Simulation summary

r2SCAN meta-GGA run on baddeleyite-type hafnium(IV) oxide, C at the O position neighboring Nb at the Hf position, in its lowest form at each charge (remark: the supercell may bias an open shell's anisotropy; not checked against measurements) finished: slope of the formation energy with tensile biaxial strain in the (001) plane (charge -2, Fermi level at the valence band top) = -109 meV/%, slope of the formation energy with tensile strain under uniaxial stress along [100] (charge -2, Fermi level at the valence band top) = -120 meV/%
DD-r2SCAN run on β-Ga2O3 [C2/m], Zn on Ga's site next to interstitial H, in its lowest form at each charge (remark: the supercell may bias an open shell's anisotropy; not checked against measurements) finished: slope of the formation energy with tensile biaxial strain in the (001) plane (charge +1, Fermi level at the valence band top) = -92 meV/%, slope of the formation energy with tensile strain under uniaxial stress along [100] (charge +1, Fermi level at the valence band top) = -50 meV/%